Computed values

1. β-Ga2O3, complex formed by a substitutional calcium impurity at the gallium site and a gallium interstitial: r2SCAN meta-GGA association energy for Ca_Ga^{-1} + Ga_i^{+3} ⇌ (Ca_Ga-Ga_i)^{+2} (positive means attraction) 1.66 eV, association energy for Ca_Ga^{-1} + Ga_i^{+1} ⇌ (Ca_Ga-Ga_i)^{0} (positive means attraction) 0.75 eV
2. Ag1 In2 Sb1 Te2 [Cmc2_1], substitutional strontium impurity at the silver site: HSE06 hybrid DFT (+1/0) CTL above the VBM 0.47 eV, (+1/0) CTL below the CBM 0.00 eV